Computed values

r²SCAN run on BaSrV₄N₈ (space group P-31m, #162) finished: volume = 14.8 Å³ per atom
r²SCAN run on SrCu₂Al (space group R-3m, #166) finished: magnetic moment = 0.00 μB per atom
r²SCAN run on Ti4GaC3 (space group P63/mmc) finished: bulk modulus = 187 GPa
r²SCAN run on BaSc₃Ru₂Ge (space group I4/mmm, #139) finished: density = 5.69 g/cm³, energy above competing phases = 258 meV/atom, cohesive energy = 4.80 eV/atom, states at Fermi level = 0.50 per eV per atom